| crystal | case | theory | remark | result |
|---|---|---|---|---|
| a-GaZnO (Ga:Zn = 2:1) | Ga atom (bonded to 4 O; 3.84 Å from the defect) (the higher in coupling of 2 such) at an O vacancy with one H 2.5 Å away (charge -1; as H on metal; the missing O was bonded to 2 Ga and 2 Zn; the metals nearest to the vacant site are Zn at 1.6 Å, Ga at 2.1 Å, Ga at 2.2 Å, Zn at 2.4 Å and Ga at 3.6 Å) | HSE06 on r2SCAN geometries | such values missed their lab check; a learned potential made the glass; metals trap two of the electrons; the sign means little, as η is near 1 | nuclear quadrupole coupling constant C_Q of ⁷¹Ga -18.5 MHz |
| a-GaZnO (Ga:Zn = 5:1) | Ga atom (bonded to 5 O; 3.99 Å from the defect) at interstitial H (charge -1; as a hydroxyl; nearest metals Ga at 2.4 Å, Ga at 2.5 Å, Ga at 2.9 Å, Ga at 3.0 Å and Ga at 3.2 Å) | r²SCAN | such values missed their lab check; a learned potential made the glass; metals trap two of the electrons; includes a lasting rearrangement of the glass | nuclear quadrupole coupling constant C_Q of ⁷¹Ga -16.9 MHz; η_Q 0.37 |
| amorphous Ga-Zn oxide (Ga:Zn = 1:1) | Ga atom (bonded to 5 O; 3.98 Å from the defect) at an O vacancy holding two H (charge +2; as one H on metal and a hydroxyl; the missing O was bonded to 2 Ga and 1 Zn; nearest metals Ga at 1.7 Å, Ga at 1.9 Å, Zn at 2.3 Å, Zn at 2.7 Å and Ga at 3.4 Å) | LAK on r2SCAN geometries | such values missed their lab check; a learned potential made the glass | nuclear quadrupole coupling constant C_Q of ⁷¹Ga -22.4 MHz |
| a-InGaO (In:Ga = 1:2) | Ga atom (bonded to 4 O; 2.76 Å from the defect) at an O vacancy (charge +2; the missing O was bonded to 2 Ga; nearest metals Ga at 1.9 Å, Ga at 2.7 Å, Ga at 2.8 Å, In at 2.8 Å and Ga at 3.1 Å) | r²SCAN | such values missed their lab check; a learned potential made the glass | nuclear quadrupole coupling constant C_Q of ⁷¹Ga 25.8 MHz; η_Q 0.06 |
| a-InGaO (In:Ga = 1:5) | Ga atom (neighbours O at 1.84, 1.90 and 1.90 Å; H at 1.53 Å; nearest metal Ga at 3.00 Å; 1.53 Å from the defect) at interstitial H (charge -1; as H on metal; nearest metals Ga at 1.5 Å, Ga at 2.7 Å, Ga at 2.9 Å, In at 3.2 Å and Ga at 3.3 Å) | r²SCAN | such values missed their lab check; a learned potential made the glass; usually not the lowest form at this charge; includes a lasting rearrangement of the glass | nuclear quadrupole coupling constant C_Q of ⁷¹Ga -28.5 MHz; η_Q 0.67 |
| a-Ga2O3 | Ga atom (neighbours O at 1.81, 1.87 and 1.90 Å; H at 1.59 Å; nearest metal Ga at 3.12 Å; 1.59 Å from the defect) at an O vacancy holding one H (charge +1; as H on metal; the missing O was bonded to 3 Ga; nearest metals Ga at 2.0 Å, Ga at 2.0 Å, Ga at 2.2 Å, Ga at 3.1 Å and Ga at 3.3 Å) | HSE06 on r2SCAN geometries | such values missed their lab check; a learned potential made the glass | nuclear quadrupole coupling constant C_Q of ⁷¹Ga -16.9 MHz; η_Q 0.84 |
| amorphous InGaZnO_x (In/Ga/Zn molar ratio 1/4/1) | Ga atom (bonded to 5 O; 3.95 Å from the defect) at an O vacancy holding two H (charge +2; as one H on metal and a hydroxyl; the missing O was bonded to 3 Ga and 1 Zn; nearest metals Ga at 1.8 Å, Ga at 2.0 Å, Ga at 2.4 Å, Zn at 2.7 Å and Ga at 3.5 Å) | LAK on r2SCAN geometries | such values missed their lab check; a learned potential made the glass | nuclear quadrupole coupling constant C_Q of ⁷¹Ga 17.4 MHz |
| amorphous InGaZnO_x (In/Ga/Zn molar ratio 2/3/1) | Ga atom (bonded to 4 O; 2.95 Å from the defect) at interstitial H (charge -1; as a hydroxyl; nearest metals Ga at 2.3 Å, In at 2.8 Å, In at 2.8 Å, In at 2.9 Å and Ga at 2.9 Å) | HSE06 on r2SCAN geometries | such values missed their lab check; a learned potential made the glass; metals trap two of the electrons, and in HSE06 such forms are almost never as stable as charge +1; includes a lasting rearrangement of the glass | nuclear quadrupole coupling constant C_Q of ⁷¹Ga 14.4 MHz |
| amorphous InGaZnO4 quenched at 3 K/ps | Ga atom (bonded to 4 O; 2.78 Å from the defect) at an O vacancy with one H 2.9 Å away (charge -1; as H on metal; the missing O was bonded to 3 In; the metals nearest to the vacant site are In at 1.9 Å, In at 1.9 Å, In at 2.0 Å, Zn at 2.9 Å and Ga at 3.5 Å) | HSE06 on r2SCAN geometries | such values missed their lab check; a learned potential made the glass; metals trap two of the electrons, and in HSE06 such forms are almost never as stable as charge +1; includes a lasting rearrangement of the glass | nuclear quadrupole coupling constant C_Q of ⁷¹Ga 16.8 MHz |